Computed values

With DFT (r2SCAN), we obtain for germanium in Fd-3m, No. 227 (sheared along [11-2] on the (111) plane with hydrostatic pressure held at 4 GPa, remaining stresses relaxed, stress and strain referenced to the hydrostatically compressed crystal) a bond length d of the most stretched Ge–Ge pair at a shear strain of 0% of 2.419 Å, a bond length d of the most stretched Ge–Ge pair at a shear strain of 1.4% of 2.422 Å, a bond length d of the most stretched Ge–Ge pair at a shear strain of 3.5% of 2.427 Å, a bond length d of the most stretched Ge–Ge pair at a shear strain of 7% of 2.435 Å, a bond length d of the most stretched Ge–Ge pair at a shear strain of 10.5% of 2.442 Å and a bond length d of the most stretched Ge–Ge pair at a shear strain of 14% of 2.448 Å.